Calculated properties

La2MoWN6 (lanthanum molybdenum tungsten nitride) (space group Pm)
functional: DFT-HSE06
average distance d_avg from W to the 6 nearest atoms: 2.051 Å
average distance d_avg from Mo to the 6 nearest atoms: 2.054 Å

RuW3O8 (ruthenium tungsten oxide) (space group Immm)
functional: DFT-r2SCAN
average distance d_avg from W to the 6 nearest atoms: 2.000 Å

HfTiNi2W2 intermetallic (space group Imm2)
functional: DFT-r2SCAN
average distance d_avg from W to the 6 nearest atoms: 2.536 Å

YWO4 (yttrium tungsten oxide) (space group C2/c)
functional: DFT-r2SCAN
average distance d_avg from W to the 6 nearest atoms: 2.003 Å

WF5 (tungsten fluoride) (space group C2/c)
functional: r2SCAN+rVV10
average distance d_avg from W to the 6 nearest atoms: 1.899 Å